Q: What does r²SCAN on r²SCAN+rVV10 geometries give for a surface W atom (bonded to 10 W, and to O of the adsorbate; level with the adsorbate-free surface's top heavy atom; one of 3 alike) beside intact adsorbed OH on clean W(110) (coverage 0.88 × 10¹⁴ cm⁻²)?
A: The Bader charge of W (ground state) is 0.14 e, the Bader charge of W (with the core hole, counting its charge) is -0.41 e and the range of the initial-state W 4f7/2 shifts over the like atoms (highest less lowest) is 0.12 eV.

Q: What does RPBE//rev-vdW-DF2 give for BH2 adsorbed on Mo(321) precovered with 1.8 acac per nm² (1.67 nm² cell, acac: acetylacetonate) (remark: the same calculation in rev-vdW-DF2 missed its lab check on clean surfaces; the layer has a lower arrangement that the search missed)?
A: The formation energy (against BH3(g) and H2(g)) is -2.32 eV.

Q: What does HISS + one-dimensional multiphonon theory with HSE06 coupling give for Sb on Si's site in Si2N2O in Cmc21 (net spin 1 μB at charge 0 and 0 μB at charge -1) (remark: other routes probably dominate; such values missed their lab check badly, and real capture can be far faster)?
A: The direct multiphonon capture cross-section at 300 K (hole capture at charge -1) is 8.5e-23 cm².

Q: What does r²SCAN+rVV10 give for polar o-Hf0.25Zr0.75O2 with 12.5% of the cations replaced by Sc and 3.12% of the O sites left vacant as compensation (unstressed, disorder represented by a single Zr21Hf7Sc4O62 quasirandom cell)?
A: The volume per cation site is 33.62 Å³ and the mean polar displacement of the anions from their fluorite sites is 0.216 Å.